With r²SCAN ΔSCF, we obtain for the nearest metal to an H on metal at interstitial H (charge -1) in amorphous InGaZnO4 with a low mass density of 4.75 g cm⁻³ (remark: not checked against measurements; a learned potential made the glass; without the cell's charged background, about 0.2 eV higher per unit of positive charge; most sites include a lasting rearrangement of the glass; most sites probably have a lower form) a site-averaged Zn 2p CLS (7 Zn sites, site BE minus mean Zn BE in the defect-free film) of -0.21 eV, a minimum Zn 2p core-level binding-energy shift over 7 Zn sites (relative to the Zn mean in the defect-free film) of -0.62 eV and a highest zinc 2p binding-energy shift among the 7 sites occupied by zinc, with that element's mean in the defect-free film taken as zero of 0.69 eV.